crystal & space group & case & functional & result \\
\hline
monoclinic Ba$_{2}$Al$_{4}$AsP$_{3}$ & P2$_{1}$, monoclinic & uniaxially strained by -0.5% along [100] & PET-OMat-S (machine-learned potential) & V/N 25 A^3/atom \\
ReBiO4 & Cmcm & -1% uniaxial strain along [001] & LDA & longest Re bond length in the first coordination shell 2.009 Å; mean strain normal to the load axis 0.259 % \\
Ti2SSe2Te & P-3m1 & - & PBE+D3(BJ) & computed E$_{gap}$ 0.0 eV \\
VNb2N3 & P-3m1 & on the lattice of TiNb2N3 & PBEsol & near-Fermi-level density of states (DOS, window half-width ≈ 0.4 eV) 0.669 states/eV per atom; maximum site-projected spin moment 0.000 Bohr magnetons \\
monoclinic Cd$_{6}$S$_{3}$Se$_{2}$Te & P2/m, monoclinic & - & PET-OMat-S (machine-learned potential) & bulk modulus B$_{0}$ 36 GPa \\
L12 Pt3Pb & Pm-3m & - & r2SCAN & bulk modulus B$_{0}$ 195 GPa \\
Pt2Si & I4/mmm & +1.5% uniaxial strain along [001] & PBE & lowest optical phonon frequency at Γ (imaginary shown as negative) 120.3 cm-1 \\
trigonal YAl$_{4}$BN$_{6}$ & P3m1, trigonal & - & LDA & computed smallest direct gap 2.034 eV \\